| Compound | Space group | Method | Result |
|---|---|---|---|
| lithium nickel zinc arsenide (Li3Ni2ZnAs3) | Amm2 | r2SCAN+rVV10 | formation enthalpy -0.49 eV/atom |
| CaB5O7F3 | Cmc2_1 | DFT-r2SCAN | G-modulus 41 GPa; modulus of elasticity 96 GPa |